ordered NbW0.8Mo0.2(101) surface (P4/mmm, no. 123), 12.6 Å thick film; DFT-PBEsol; surface energy: 3.50 J/m2